Simulation summary

We ran PBEsol (partly with r2SCAN force constants) + T-matrix and Boltzmann transport on antimony substituting for aluminum in B3 AlP (electrically neutral, 1x10^20 defects/cc) (remark: the same calculation in r2SCAN missed its lab check; from a small supercell, whose images affect the defect strongly; the force constants are rough) and found that its average phonon-defect scattering rate at 1 THz due to the mass difference only is 0.68 ns⁻¹, its average phonon-defect scattering rate at 1.5 THz due to the mass difference only is 6.0 ns⁻¹, its average phonon-defect scattering rate at 2 THz due to the mass difference only is 57 ns⁻¹, its average phonon-defect scattering rate at 3 THz due to the mass difference only is 100 ns⁻¹, its average phonon-defect scattering rate at 4 THz due to the mass difference only is 48 ns⁻¹ and its average phonon-defect scattering rate at 6 THz due to the mass difference only is 40 ns⁻¹.
When Se on O's site in wurtzite ZnO [P63mc] (neutral, 1e20 defects/cm³) is calculated with r2SCAN + T-matrix and Boltzmann transport (remark: this method missed its lab check), the average phonon-defect scattering rate at 1.5 THz due to the mass difference only is 0.99 ns⁻¹, the average phonon-defect scattering rate at 2 THz due to the mass difference only is 4.0 ns⁻¹, the average phonon-defect scattering rate at 3 THz due to the mass difference only is 16 ns⁻¹ and the average phonon-defect scattering rate at 4 THz due to the mass difference only is 9.6 ns⁻¹.